vdW-DF-C09 run on TaHf2S3Se3, vanadium-for-tantalum substitution in a sheet, dopant: V, 25% finished: DOS within ~0.4 eV of E_F = 0.367 states/eV per atom, DOS spin polarization near E_F = 16.20 %, net spin magnetization integrated over the cell = 2.143 Bohr magnetons, maximum local spin moment = 1.877 Bohr magnetons
HSE06 hybrid DFT run on Ti2GaC MAX phase [P63/mmc], Li substituting for Ga, 1 in 8 finished: DOS within ~0.4 eV of E_F = 0.341 states/eV per atom
r²SCAN+SOC run on B1 tantalum carbide, arsenic-for-tantalum substitution, 1 of 27 replaced finished: DOS within ~0.4 eV of E_F = 0.265 states/eV per atom
r2SCAN meta-GGA run on FeCu4Se4 [I-42m] finished: DOS within ~0.4 eV of E_F = 0.353 states/eV per atom, DOS spin polarization near E_F = 54.48 %, maximum local spin moment = 3.333 Bohr magnetons
r2SCAN meta-GGA run on Zr3MgN [Cmcm] finished: DOS within ~0.4 eV of E_F = 0.603 states/eV per atom
MS1 run on ordered SnS0.5SeTe0.5 [Imm2] finished: DOS within ~0.4 eV of E_F = 0.149 states/eV per atom
r2SCAN meta-GGA run on CuPt7 [Fm-3m], rhodium-for-copper substitution, 1 of 4 replaced (remark: doubtful) finished: DOS within ~0.4 eV of E_F = 1.260 states/eV per atom
r2SCAN meta-GGA run on FeScSi [P4/nmm] finished: DOS within ~0.4 eV of E_F = 0.685 states/eV per atom
MS1 run on ordered W1.5Mo1.5Pt [P-4m2], neutral platinum monovacancy (next to 8 Mo and 4 W), 32-atom supercell finished: DOS within ~0.4 eV of E_F = 0.834 states/eV per atom
HSEsol run on Al4Pt2RhRu [P4mm], gold-for-ruthenium substitution, 1 of 4 replaced finished: DOS within ~0.4 eV of E_F = 0.260 states/eV per atom
optPBE-vdW run on TaNi3 [Pm-3n], neutral Ta-on-Ni antisite, 32-atom cell finished: DOS within ~0.4 eV of E_F = 0.672 states/eV per atom
HSE06 hybrid DFT run on VNb4C2N3 [P3m1], neutral carbon monovacancy (next to 3 Nb and 3 V), 40-atom supercell finished: DOS within ~0.4 eV of E_F = 0.338 states/eV per atom
rMS-RPBEl run on Sn2ZnAg6 [Immm], neutral zinc on the silver site (11-fold site), 27-atom supercell finished: DOS within ~0.4 eV of E_F = 0.311 states/eV per atom
HSE06+D3(BJ) run on Pt4TiSe10 [P-3m1] finished: DOS within ~0.4 eV of E_F = 0.123 states/eV per atom
DFT (PBEsol) run on Mo4W2TaTi [R-3m] finished: DOS within ~0.4 eV of E_F = 0.623 states/eV per atom, G_VRH = 107.0 GPa, Young's modulus E in the Hill approximation = 282.5 GPa, elastic tensor component C11 = 396.6 GPa, elastic tensor component C12 = 187.5 GPa, elastic tensor component C13 = 199.8 GPa
AM05 run on RuB2 [Pmmn], Ca substituting for Ru, 1 in 8 finished: DOS within ~0.4 eV of E_F = 0.289 states/eV per atom